{"compound": "monoclinic NaCaSiO₃(OH)", "space_group": "#4", "system": "Al dopant on a Si site, in the growth that favours it most", "method": "r2SCAN with HSE06 band edges", "remark": "further charges may be stable", "defect formation energy at the valence band maximum (q = +1) [eV]": 2.09, "defect formation energy at the valence band maximum (q = 0) [eV]": 1.31, "defect formation energy at the valence band maximum (q = -1) [eV]": 3.26}
{"compound": "tetragonal ordered Mg₀.₅Hg₀.₂₅Zn₀.₂₅Se", "space_group": "#121", "system": "Li dopant on a Zn site, in the growth that favours it most", "method": "r2SCAN+rVV10 with HSE06 band edges", "remark": "further charges may be stable", "defect formation energy at the valence band maximum (q = +1) [eV]": 0.63, "defect formation energy at the valence band maximum (q = -1) [eV]": 1.46}
{"compound": "tetragonal BaSr₂AlO₄F", "space_group": "#140", "system": "F vacancy, in the growth that favours it most", "method": "r2SCAN with HSE06 band edges", "defect formation energy at the valence band maximum (q = +1) [eV]": -2.90, "defect formation energy at the valence band maximum (q = 0) [eV]": 0.30, "defect formation energy at the valence band maximum (q = -1) [eV]": 5.06}
{"compound": "monoclinic P₂N₆H₁₀S", "space_group": "#14", "system": "H interstitial, in equilibrium with the phases into which the crystal would decompose", "method": "r2SCAN+rVV10 with HSE06 band edges", "defect formation energy at the valence band maximum (q = +1) [eV]": -1.57, "defect formation energy at the valence band maximum (q = 0) [eV]": 2.24, "defect formation energy at the valence band maximum (q = -1) [eV]": 4.71}